Computed values

1. NiSeS in No. 166: r2SCAN+rVV10 energy of formation -0.4 eV per atom
2. Y8GaP3Se4 in R-3m, Cl substituting for Se (site 2 of 2), 1 in 8: r2SCAN+D3(BJ)-ATM (remark: doubtful: it includes the strain energy of another functional's geometry) substitution energy 0.8 eV